DFT results

Within DFT-r2SCAN, K2Na2ThO4 in C2/m is found to have a hole effective mass at 10° from the normal to the ab plane of 2.7 mₑ and an effective hole mass parallel to b of 34 mₑ.
Within r²SCAN+rVV10, Tm6FeSb2 in P-62m is found to have a net magnetisation without the 4f contribution of 0.67 μB per formula unit, a magnetic polarization J with 4f moments omitted of 0.034 T and a percent spin polarization at the Fermi level excluding 4f moments of 56.
Within DFT-r2SCAN, Ni2RhCu in Pmmm is found to have a magnetic moment per atom of 0.57 μB/atom.
Within DFT-r2SCAN, Hf2Ti3Cu2 in R3m is found to have a slope of ln(magnetic moment) vs. ln(volume) of 1.13 and a bulk modulus of elasticity of 124 GPa.
Within DFT-r2SCAN, Ac2BrF5 in Immm is found to have a formation energy from the elements of -4.18 eV atom⁻¹.
C16H12N2 in P21/c was studied in r²SCAN+rVV10, where its energy above hull (E_hull) equals 139 meV/atom, its cohesive energy equals 5.39 eV atom⁻¹ and its volumetric mass density equals 1.48 g/cm3.
Ba2H2BrCl in P4mm was studied in r²SCAN with spin–orbit coupling, where its spin-orbit-induced spin splitting in the valence band equals 7 meV, its α (VB spin splitting) equals 0.06 eV Å and its conduction-band spin splitting equals 0.00 meV.
Within r²SCAN shifted to the HSE06 gap, Ag2ScAlO4 in P-3m1 is found to have a n(E ⊥ c) at 589 nm of 2.31 and a refractive index for 589 nm light polarised parallel to the c-axis of 2.21.
Within r²SCAN+rVV10, Fr3KH4 in Cmmm is found to have an average electron effective mass of 0.45 mₑ.
RbNaPb2As2 in P3m1 was studied in r²SCAN shifted to the HSE06 gap with spin–orbit coupling, where its n(E ⊥ c) at 589 nm equals 4.22 and its refractive index for 589 nm light polarised parallel to the c-axis equals 3.07.
Within r²SCAN+rVV10, Rb2SrCl6 in C2/m is found to have a conduction-band density-of-states effective mass of 23 mₑ, an effective density of states at the conduction band edge at 300 K of 2.8e+21 cm⁻³, an energy offset of the second conduction band from the first of 2.35 eV, a mh* of 8.6 mₑ, a hole DOS mass mdh of 11 mₑ and a VB effective density of states at 300 K of 8.7e+20 cm⁻³.
Within r²SCAN+rVV10, CsHgPaBr6 in P-31c is found to have an EFG tensor eigenvalue Vzz for Cs of -1.65 ×10²¹ V/m², an asymmetry parameter of the electric field gradient at Cs of 0.00, an abs(CQ) for Cs of 0.137 MHz, a highest NQR transition frequency for Cs of 0.029 MHz, an EFG tensor eigenvalue Vzz for Pa of 1.58 ×10²¹ V/m² and an asymmetry parameter of the electric field gradient at Pa of 0.00.